First-principles data

Calculations on GeBi2Te4 (R-3m) (-3.6% uniaxial strain along [1-100], other dimensions held) with r2SCAN+rVV10 yield an E(ε) − E(0) of 11.05 meV/atom and a σ<sub>uniaxial</sub> (tensile > 0) of -3.134 GPa.
Calculations on AgYO (P4/nmm) with SevenNet-l3i5 (machine-learned potential) yield a single-crystal elastic constant C44 of 11.72 GPa, a Poisson's ratio (Hill) of 0.399, a longitudinal wave speed c<sub>L</sub> in a polycrystal of 4.174 km s⁻¹, a polycrystalline transverse sound velocity of 1.710 km s⁻¹ and a Debye temperature (elastic) of 214.9 K.
With HSE, we obtain for Cd<sub>2</sub>PbSe<sub>3</sub> (Imm2) (on the lattice of PbCd2S3) a calculated band-gap energy of 1.90 eV.
Calculations on K3Ag3Bi2 (R-3m) with GGA-PBEsol yield a calculated band-gap energy of 0.97 eV.
Calculations on CuGe<sub>2</sub>As<sub>3</sub> (Cc) with GGA-PBEsol yield an incompressibility of 72 GPa.
With TM, we obtain for Cd5Cu (P4/mmm) a near-Fermi-level density of states (DOS, window half-width ≈ 0.2 eV) of 0.359 states/eV per atom.
Calculations on Zn₄SSeTe₂ (No. 8) with HSE yield an atomic volume of 25.2 Å³/atom.
Calculations on CdTlAsCl<sub>6</sub> (P312) (on the lattice of TlCdSbCl6) with GW (G0W0 from PBEsol) yield a calculated band-gap energy of 4.63 eV.